{"formula": "(001)-oriented tetragonal Pt4NiCu4 surface", "sg": "#139", "case": "thickness t = 5.5 Å", "xc": "PET-OMat-S (machine-learned potential)", "surface energy [J/m2]": 1.82}